{"formula": "m-hafnium dioxide", "case": "W_Hf-O_i, charge +1, spin 1/2, about C1 symmetry, nucleus: W with 7 O at 1.87 to 2.29 Å, part of the defect, 3.72 Å from the atom with the most spin", "xc": "HSE06", "remark": "this charge is never the stable one", "Voronoi spin population of the atom [electrons]": -0.001, "d-orbital spin population in the atom's PAW sphere [electrons]": -0.001}
{"formula": "4H-carborundum", "case": "S_C-F_i, 4H polytype, charge 0, spin 1/2, on the hexagonal site of C, about Cs symmetry, nucleus: Si with 4 C at 1.88 to 1.89 Å, 2.73 Å from the atom with the most spin", "xc": "HSE06", "remark": "probably depends on the cell's size", "Voronoi spin population of the atom [electrons]": 0.051, "p-projected spin magnetization within the atom's PAW sphere [electrons]": 0.005, "d-orbital spin population in the atom's PAW sphere [electrons]": 0.010}
{"formula": "diamond cubic Si", "sg": "Fd-3m", "case": "Au on Si's site next to interstitial Fe, charge 0, spin 3/2, about Cs symmetry, nucleus: Au with 4 Si at 2.33 to 2.47 Å and 1 Fe at 2.56 Å, part of the defect, 2.56 Å from the atom with the most spin", "xc": "r²SCAN on HSE06 geometries", "Voronoi spin population of the atom [electrons]": 0.001}
{"formula": "monoclinic zirconium oxide", "sg": "P21/c", "case": "Nb_Zr-V_O, charge 0, spin 1/2, on the O site with 4 Zr at a mean 2.21 Å, about C1 symmetry, nucleus: O with 1 Nb at 2.04 Å and 2 Zr at 2.07 to 2.14 Å, 2.04 Å from the atom with the most spin", "xc": "r²SCAN on HSE06 geometries", "Voronoi spin population of the atom [electrons]": 0.046}
{"formula": "ordered Hf0.5Zr0.5O2", "sg": "Pc", "case": "Mg_Hf-Y_Hf, polar orthorhombic phase, Hf and Zr in alternate (001) planes, charge 0, spin 1/2, about C1 symmetry, nucleus: Hf with 8 O at 2.04 to 2.63 Å, 2.63 Å from the atom with the most spin", "xc": "HSE06", "remark": "a lower, rearranged state exists", "Voronoi spin population of the atom [electrons]": -0.009, "p-projected spin magnetization within the atom's PAW sphere [electrons]": -0.001, "d-orbital spin population in the atom's PAW sphere [electrons]": -0.008}
{"formula": "indium(III) phosphide", "case": "In_P defect, charge 0, spin 1, about C3v symmetry, nucleus: In with 4 P at 2.54 to 2.56 Å, 6.56 Å from the atom with the most spin, mean of 3 alike", "xc": "r²SCAN on HSE06 geometries", "Voronoi spin population of the atom [electrons]": 0.007}